Calculated properties

Formula  Case  Theory  Remark  0 K thermochemical limit for the reaction [eV]
the gas-phase dissociative electron attachment e⁻ + WOCl3 → WCl3 + O⁻  -  B2GP-PLYP-D3(BJ)//ωB97X-D3(BJ)  not checked against measurements  5.90
loss of Cl⁻ from SiCl(SH) on gas-phase electron attachment to leave neutral Si(SH)  -  PBE0-D3(BJ)//ωB97X-D3(BJ)  not checked against measurements  0.77
electron-induced loss of a singly charged oxygen cation from gas-phase NbO2Cl leaving neutral NbOCl and 2 free electrons  -  r2SCAN-D4//ωB97X-D3(BJ)  not checked against measurements  20.52
gas-phase dissociative electron attachment e⁻ + Al(iBu)3 → Al(iBu)2⁻ + iBu  -  ωB97M-V//ωB97X-D3(BJ)  not checked against measurements  2.40
RuF⁻ formation from gaseous RuF(CO) by electron-induced dipolar dissociation with loss of CO⁺  -  r2SCAN-D4//ωB97X-D3(BJ)  not checked against measurements  14.85
gas-phase dissociative ionization e⁻ + ZnMe(vinyl) → Zn(vinyl) + CH3⁺ + 2 e⁻  -  r2SCAN-D4//ωB97X-D3(BJ)  not checked against measurements  13.12
gas-phase ion-pair formation e⁻ + SiEtCl2 → SiCl2⁻ + C2H5⁺ + e⁻  -  PBE0-D3(BJ)//ωB97X-D3(BJ)  not checked against measurements  8.86
the gas-phase dissociative electron attachment e⁻ + Nb(O)H3 → Nb(O)H2 + H⁻  -  CCSD(T)//ωB97X-D3(BJ)  not checked against measurements; some of this molecule's thresholds have a large triples correction  2.23
the gas-phase dissociative electron attachment e⁻ + MgCpH → MgH + Cp⁻  -  CCSD(T)//ωB97X-D3(BJ)  not checked against measurements  1.93
gas-phase dissociative electron attachment e⁻ + GeH2MeCl → GeH2Cl⁻ + CH3  -  CCSD(T)//ωB97X-D3(BJ)  not checked against measurements  1.10
gas-phase dissociative ionization e⁻ + CF3CH=CF2 → CF2=CH⁺ + CF3 + 2 e⁻  parent molecule: 1,1,3,3,3-pentafluoropropene  ωB97M-V//ωB97X-D3(BJ)  a ground state's spin is unsure  14.95
the gas-phase dissociative ionization e⁻ + BCl2(acac) → BCl(acac)⁺ + Cl + 2 e⁻  acac: acetylacetonato  ωB97M-V//ωB97X-D3(BJ)  not checked against measurements  9.48